PtPdGeSi [Pmn2_1], (100)-oriented surface, thickness t = 5.4 Å by r²SCAN -> mean distance to the nearest neighbour 2.408 Å, distance between the film's outermost nuclei 3.585 Å, shortest distance between two atoms 2.359 Å
ringwoodite (magnesium orthosilicate) by PBE+D3 -> formation energy -2.8 eV per atom [experiment: formation enthalpy = -2127 kJ/mol (ringwoodite, 298 K)]
Mg2Zn5CdO8 [Pm] by GGA-PBEsol -> hole mass (harmonic mean over directions) 0.621 m_e, energy of mixing from MgZn3O4 and MgCd3O4 in the Pm structure 12.44 meV/atom
WSiC2 [R3m], boron dopant on a silicon site, 1 in every 7 substituted by MACE-MPA-0 (machine-learned potential) -> substitution energy 1.0 eV
BaSrNb2O6 [Fm-3m], K substituting for Sr, 1 in 4 by GGA-PBE (remark: doubtful) -> substitution energy 0.6 eV
WMoO6 [Pmc2_1], two-dimensional structure, number of layers: 1 by rev-vdW-DF2 -> mean distance to the nearest neighbour 1.787 Å, height between the outermost atoms 6.371 Å, lattice constant a 3.724 Å, lattice constant b 3.824 Å
Li2VMoO4 [C2/m], (010)-oriented surface, thickness t = 4.1 Å by DFT-LDA -> work function 3.2 eV
PtCoO2 delafossite, (11-20)-oriented surface, thickness t = 4.2 Å by DFT-LDA (remark: doubtful: it includes the strain energy of another functional's geometry) -> surface energy 2.2 J/m²